We ran DFT (r2SCAN) on the (010) surface of monoclinic Cd2Hg3ZnTe6 in Cm (6.7 Å film) and found that its ionization potential is 5.38 eV.

When the (010) surface of orthorhombic TaTiO4 in Cmmm (10.2 Å film) is calculated with DFT (PBE), the magnetic moment per atom is 0.13 μB per atom.